First-principles data

Compound	Symmetry	System	Method	Remark	Result
H interstitial in amorphous In-Sn-Zn-O (In:Sn:Zn = 3:1:2)	-	number of atoms: 145, sample index: 3, Fermi level: CBM, reference: ½H2	DD-PBE0	a learned potential made the glass; the activation energy is too high, to judge by measurements on In-Ga-Zn oxides	formation energy of the most stable site plus percolation barrier for migration, charge +1 0.13 eV
monoclinic zirconia	-	bismuth replacing zirconium (BiZr), charge 0, spin 1/2, about C1 symmetry, nucleus: Bi with 7 O at 2.13 to 2.43 Å, part of the defect and with the most spin	r²SCAN on HSE06 geometries	this charge is never the stable one; the isotropic part lacks core polarization	isotropic hyperfine constant a_iso of bismuth-209 28380 MHz; anisotropic ²⁰⁹Bi hyperfine constant b (A∥ = a + 2b) 22.9 MHz
amorphous ternary oxide containing gallium and zinc in a mole ratio of 1 to 1	-	O atom (bonded to 2 Ga and 2 Zn; 3.87 Å from the defect) at interstitial H (charge +1; as a hydroxyl; nearest metals Ga at 2.4 Å, Zn at 2.5 Å, Ga at 2.6 Å, Zn at 3.1 Å and Zn at 3.1 Å)	DFT-r2SCAN	such values missed their lab check; a learned potential made the glass; includes a lasting rearrangement of the glass	¹⁷O C_Q 3.50 MHz; electric field gradient asymmetry parameter 0.81
a-InGaZnO (In:Ga:Zn = 2:1:3)	-	17 non-hydroxyl O atoms (those within 4 Å of the defect) at an O vacancy holding two H (charge +2; as one H on metal and a hydroxyl; the missing O was bonded to 2 In and 2 Zn; nearest metals In at 2.1 Å, In at 2.2 Å, Zn at 2.6 Å, Zn at 3.1 Å and Zn at 3.2 Å)	DFT-r2SCAN	not checked against measurements; a learned potential made the glass; without the cell's charged background, about 0.2 eV higher per unit of positive charge	initial-state ⟨EB(defect) − EB(no defect)⟩ for the O 1s level of the same atoms 0.21 eV
amorphous ternary oxide containing gallium and zinc in a mole ratio of 5 to 1	-	O atom (bonded to 3 Ga; to 2 Ga and 1 Zn without the defect; 2.49 Å from the defect) at an O vacancy holding one H (charge +1; as H on metal; the missing O was bonded to 3 Ga; nearest metals Ga at 1.7 Å, Ga at 2.7 Å, Ga at 2.8 Å, Ga at 3.1 Å and Ga at 3.4 Å)	LAK on r²SCAN geometries	such values missed their lab check; a learned potential made the glass	¹⁷O C_Q 4.32 MHz
gaseous SnEtCl2	-	name: dichloro(ethyl)tin	binary-encounter-Bethe (BEB) theory on G0W0 levels//ωB97X-D3(BJ)	not checked against measurements	electron-impact ionisation rate coefficient for Maxwellian electrons at kT = 2 eV 4.7e-16 m³/s; electron-impact ionisation rate coefficient for Maxwellian electrons at kT = 3 eV 3.9e-15 m³/s; electron-impact ionisation rate coefficient for Maxwellian electrons at kT = 5 eV 2.5e-14 m³/s; electron-impact ionisation rate coefficient for Maxwellian electrons at kT = 10 eV 1.3e-13 m³/s
solid Lu(C14H26NO2)3 (C14H26NO2 has SMILES COCCN=C(C=C([O-])C(C)(C)C)C(C)(C)C)	-	molecular crystal, SG P21/c, 4 f.u./primitive cell, hypothetical packing modeled on the Er analog	rev-vdW-DF2	-	mean r(Lu–O) 2.266 Å; mean r(Lu–N) 2.386 Å; closest approach of hydrogen atoms in different molecules 2.06 Å; shortest intermolecular O···H distance 2.46 Å; closest approach of carbon atoms in different molecules 3.31 Å
Rh(acac)(cod) adsorbed on Rh(211) precovered with 4.5 Si per nm²	-	1.78 nm² cell, acac: acetylacetonate, cod: 1,5-cyclooctadiene	optB88-vdW//rev-vdW-DF2	the same calculation in rev-vdW-DF2 missed its lab check on clean surfaces	binding energy to the surface (negative if bound) -3.19 eV
amorphous ternary oxide containing indium and gallium in a mole ratio of 2 to 1	-	O atom (of a hydroxyl; neighbours In at 2.09 Å (which has 7 O), In at 2.19 Å (6 O), In at 2.36 Å (6 O); H at 1.006 Å; 1.01 Å from the defect) at interstitial H (charge +1; as a hydroxyl; nearest metals In at 2.3 Å, In at 2.5 Å, In at 2.8 Å, In at 2.8 Å and In at 2.8 Å), broadened by 1 eV, energy scale aligned to the experimental peak of ZnO	r²SCAN with a full core hole	such values missed their lab check; a learned potential made the glass	E_onset (O K-edge, σ = 0.25 Mb) 533.18 eV; center of mass of the O K-edge XAS spectrum between 528 and 548 eV 539.76 eV; 1st peak energy in O K-XANES (of 3 peaks) 534.5 eV; energy position of oxygen K-edge XANES peak 2 of 3 539.1 eV; O K-edge absorption peak energy (3rd of 3 peaks) 540.7 eV
a-InGaZnO (In:Ga:Zn = 2:3:1)	-	In atom (bonded to 5 O; 3.99 Å from the defect) at an O vacancy (charge 0; the missing O was bonded to 2 Ga and 1 Zn; nearest metals Ga at 1.5 Å, Zn at 1.8 Å, In at 2.5 Å, Ga at 3.0 Å and Zn at 3.2 Å)	DFT-r2SCAN	not checked against measurements; a learned potential made the glass; with the core hole its sign may differ	In 1s binding energy shift in the initial-state approximation, relative to the In mean in the pristine film -0.17 eV; change in the atom's initial-state In 1s binding energy on introducing the defect -0.12 eV
Sn-O bond breaking by HF2⁻(aq) in SnO2 modeled as a Sn(OH)3-OSn(OH)3 cluster	-	explicit solvation by 4 further H2O, 1 mol dm⁻³ etchant, mechanism in which the metal first coordinates the new ligand	ωB97M-V/C-PCM//B3LYP-D4	this method missed its lab check; the metal has fewer neighbors than in many solids, so may react far more easily than its film; the metal may hold too few waters; ωB97M-V's barriers on metals are below measured ones; forms with a further bridge, which can be much lower, were left out	free energy of activation ΔG_act (25 °C, max. rise from reactants or any prior minimum) 49.7 kJ mol⁻¹; log10 of the per-bond transition state theory rate in s⁻¹ at 25 °C in 1 M etchant 4.1
one Nb atom on substrate-free monolayer 1H-MoTe2 with an isolated O_Te point defect in the top Te sublayer	-	-	HSE06+rVV10 on r²SCAN+rVV10 geometries	not checked against measurements; the top is a crossing of two electronic states; assumes that the spin changes freely	Eb for penetration through the sheet, from the most stable site 4.41 eV
interstitial O near the interface of HfO2/SiO2 on Si(001)	-	0.1 Å into the amorphous SiO2 from interface 2, the first interface of SiO2 with HfO2, bonded to 1 Hf + 1 O + 1 Si at charge 0, bonded to 1 Hf + 1 Si at charge -2	DFT-HSE06	one site in one model; one charge is only metastable; its depth differs with its charge; this method missed its lab check	thermodynamic transition level ε(0/-1) relative to the Si valence band maximum -0.43 eV; separation of the Si conduction-band bottom from the 0/-1 charge-state transition level, E_CBM − ε 1.56 eV; ε(0/-1) − E_VBM, a-SiO2 3.08 eV; energy from the 0/-1 transition level up to the amorphous SiO2 CBM 4.39 eV; ε(0/-1) − E_VBM, a-HfO2 2.77 eV; energy from the 0/-1 transition level up to the amorphous HfO2 CBM 2.79 eV
a Ga dangling bond (backed by three N) near the interface of Al2O3 on Al0.25Ga0.75N(0001)	-	0.9 Å into the Al0.25Ga0.75N from interface 1, the Ga face, (0001), of Al0.25Ga0.75N against Al2O3, total charge 0, reaction: Ga-H + NH3 → Ga-NH2 + H2	r²SCAN + harmonic transition-state theory	one path at one site in one model; an end point may not be fully relaxed; only H's modes are counted; no tunnelling; not checked against measurements	forward H/D kinetic isotope effect at 125 °C 4.4; forward H/D kinetic isotope effect at 400 °C 2.5; hydrogen/deuterium rate ratio of the back reaction at 125 °C 2.6; hydrogen/deuterium rate ratio of the back reaction at 400 °C 2.2
elementary step N2O* → NO* + N* on N(CH3)2-covered Mo(110) with 4.5 preadsorbed N(CH3)2 per nm²	-	surface cell area 1.12 nm²	optB88-vdW//rev-vdW-DF2	the same calculation in rev-vdW-DF2 missed its lab check on clean surfaces' barriers; the layer rearranges into a higher form than its reference, and a lower one may exist; any barrier to entering the layer is left out; no saddle, as the path falls straight to the products	Ea,app along the proposed path (gas-phase reactant as reference) -2.10 eV
α-AlF3(01-12) at its sixfold site	-	reaction Al* + 3 F* + 2 SiBr4(g) → Al vacancy + AlFBr2(g) + 2 SiFBr3(g) at a top Al atom (originally bonded to 6 F), 1.92 nm² cell	HSE06-D3(BJ)//r²SCAN+rVV10	r2SCAN+rVV10 missed its lab check on which materials etch	energy change of the overall reaction per etched atom 4.76 eV
magnesium oxide (MgO)	Fm-3m	lithium–gallium complex (LiMg–GaMg), charge +1, spin 1/2, about Cs symmetry, nucleus: Mg with 6 O at 2.00 to 2.22 Å, 2.22 Å from the atom with the most spin	r²SCAN on HSE06 geometries	HSE06, which gave the structure, may spread the hole too far; the isotropic part lacks core polarization	isotropic part of the ²⁵Mg hyperfine tensor 3.75 MHz; anisotropic ²⁵Mg hyperfine coupling constant b (A∥ = a + 2b) -0.42 MHz
the reaction CH2CNH* → CH2CN* + H* on Hf/N-terminated HfN(100)	-	-	RPBE//rev-vdW-DF2	-	energy barrier for the surface reaction from the adsorbed initial state 1.17 eV; transition-state level on the energy profile, with the gas-phase reactant as zero -0.61 eV
extra O atom at an interstitial site near the amorphous HfO2/amorphous In3GaZn2O8 interface	-	distance to interface 1 = 5.1 Å, in a-HfO2, local coordination 3 Hf + 1 O at q = +2, 3 Hf at q = -2	DFT-HSE06	one site in one model; the defect moves or rebonds away from this site; this method missed its lab check	isotropic 17O hyperfine parameter at the most spin-polarized atom in charge state -1 -53.3 MHz
4H-SiC	P63mc	interstitial Mo, 4H polytype, charge +2, spin 1, about Cs symmetry, nucleus: Si with 4 C at 1.76 to 2.04 Å and 1 Mo at 2.24 Å, 2.24 Å from the atom with the most spin, mean of 2 alike	DD-PBE0 on HSE06 geometries	the ground state is unsure	Voronoi spin population of the atom 0.047 electrons
bare Si(100) in the p(2×2) buckled-dimer reconstruction	-	Cl atom (bonded to Mo) of intact adsorbed MoO2Cl2, at a coverage of 0.85/nm²	r²SCAN on r²SCAN+rVV10 geometries	at best metastable, as a reacted form is lower	Bader atomic charge q(Cl) in the electronic ground state -0.47 e
amorphous In-Ga-Zn oxide (In:Ga:Zn = 1:1:4)	-	O atom (neighbours Zn at 1.96 Å (which has 4 O), Zn at 2.00 Å (4 O), In at 2.13 Å (5 O), In at 2.19 Å (5 O)), defect-free, quenched sample 5, 1 eV broadening, energy scale calibrated to ZnO's measured peak	r²SCAN with a full core hole	not checked against measurements; a learned potential made the glass	σ_peak (O K-edge absorption, 1st of 3 peaks) 0.82 Mb; oxygen K-edge photoabsorption cross section at peak 2 of 3 0.91 Mb; σ_abs at the 3rd of 3 O K-edge peaks 0.32 Mb
IGZO (InGaZnO4)	P2/m	fluorine–lithium complex (F_i–Li_Zn), cation-ordered structure, total magnetic moment 2 μB for q = 0 and 1 μB for q = -1	DFT-r2SCAN	the same atoms are lower as another defect; other motions may carry the capture; the carrier moves to other atoms on the way, and a lower barrier may exist; from an extrapolated curve; such barriers missed their lab check, and real ones can be far lower	Marcus barrier for electron capture in charge state 0 0.32 eV
cubic scandium oxide	-	nitrogen replacing oxygen (NO), μ_tot(q = +1) = 0 μB, μ_tot(q = 0) = 1 μB	DD-r²SCAN	-	configuration-coordinate difference ΔQ between the q = +1 and q = 0 equilibrium geometries 4.28 amu^½ Å; maximum ionic displacement between the +1 and 0 charge states 0.72 Å